DFT results

crystal, space group, functional, remark, formation energy [eV/atom]
RhPt, #59, rSCAN, -, -0.02
Ta3Ru4Al, #65, SevenNet-0 (machine-learned potential), -, -0.54
ZrSi2C3, #44, r2SCAN, -, -0.18
Li4Ba2Ca2Sb3As, Cm, r2SCAN, -, -1.14
WRu2, P63/mmc, PET-OMat-S (machine-learned potential), -, 0.07
Mn2FeCoAl8, #139, MACE-MPA-0 (machine-learned potential), -, -0.34
BaSrSc4S4Se4, #21, PBEsol, -, -1.76
MgZr3Ir2NiAl2, Amm2, LDA, -, -0.73
Pt2ZnAl, #123, SevenNet-0 (machine-learned potential), -, -0.79
Al2NP, P-4m2, LDA, -, -0.88
MnCoSe2, #115, optB86b-vdW, doubtful, -0.31
CuInSiGeO6, #146, r2SCAN, -, -1.70